Computed values

We ran DFT-PBEsol on trigonal tantalum tungsten niobium carbide TaWNb2C4 (P3m1) and found that its DOS near EF (about ±0.2 eV) is 0.635 states/eV per atom, its shear modulus (VRH average) is 154.5 GPa, its Hill Young's modulus EH is 399.0 GPa, its elastic constant C11 is 542.7 GPa, its elastic constant C12 is 193.4 GPa and its elastic constant C13 is 158.4 GPa. We ran PBEsol+SOC on orthorhombic intermetallic MnGa (Cmcm) (+1.2% shear, axes [100] and [010]) and found that its DOS near EF (about ±0.2 eV) is 0.727 states/eV per atom, its largest single-site spin moment (m_max) is 2.915 μ_B and its magnitude of the largest atomic orbital magnetic moment is 0.017 μ_B. We ran MS2 on tetragonal intermetallic Zr2InGa (P4/mmm) and found that its DOS near EF (about ±0.2 eV) is 0.646 states/eV per atom and its ⟨vF⟩ is 4.293 10⁵ m/s. When tetragonal intermetallic Nb3Cu2 (I4/mmm) is calculated with LAK, the DOS near EF (about ±0.2 eV) is 0.571 states/eV per atom. When BaIrSiO6 (P312) (+2% uniaxial strain along [11-20]) is calculated with DFT-PBEsol, the DOS near EF (about ±0.2 eV) is 0.590 states/eV per atom, the spin polarization near EF is 26.05 % and the largest single-site spin moment (m_max) is 0.523 μ_B. We ran DFT (LDA) on tetragonal intermetallic Zr7Mo (P4/mmm) and found that its DOS near EF (about ±0.2 eV) is 1.507 states/eV per atom. When trigonal HfMoS2Te2 (P-3m1) is calculated with rVV10, the DOS near EF (about ±0.2 eV) is 0.555 states/eV per atom, the spin polarization near EF is 64.25 % and the largest single-site spin moment (m_max) is 1.794 μ_B. We ran MS-PBEl on cubic calcium gold nitride Ca3AuN (Pm-3m) and found that its DOS near EF (about ±0.2 eV) is 0.535 states/eV per atom. When tetragonal CaGeN (P4/nmm) (uniaxial strain ∥ [001]: +3%, transverse dimensions constant) is calculated with DFT-r2SCAN, the DOS near EF (about ±0.2 eV) is 0.168 states/eV per atom, the elastic strain energy is 11.65 meV per atom and the applied uniaxial stress (σ > 0 for tension) is 7.373 GPa. We ran BEEF-vdW on trigonal VNb3C2N2 (P3m1) and found that its DOS near EF (about ±0.2 eV) is 0.622 states/eV per atom. When tetragonal intermetallic CoAgSn4 (P4/mmm) is calculated with DFT-HSE06, the DOS near EF (about ±0.2 eV) is 0.462 states/eV per atom. When tetragonal Ta2SiP3 (P-4m2) is calculated with TM, the DOS near EF (about ±0.2 eV) is 0.249 states/eV per atom. When rhombohedral intermetallic Ba2NiCu (R3m) is calculated with DFT-HSE06, the DOS near EF (about ±0.2 eV) is 0.816 states/eV per atom and the ⟨vF⟩ is 3.597 10⁵ m/s. When orthorhombic intermetallic HfIr2 (Cmmm) is calculated with vdW-DF-C09, the DOS near EF (about ±0.2 eV) is 0.602 states/eV per atom. We ran DFT-r2SCAN on LaNiBN (P4/nmm) and found that its DOS near EF (about ±0.2 eV) is 0.429 states/eV per atom, its shear modulus (VRH average) is 61.36 GPa, its Hill Young's modulus EH is 163.0 GPa, its elastic constant C11 is 240.5 GPa, its elastic constant C12 is 102.5 GPa and its elastic constant C13 is 138.1 GPa. We ran DFT-HSE06 on orthorhombic Ti2SiGe (Cmmm) and found that its DOS near EF (about ±0.2 eV) is 0.305 states/eV per atom.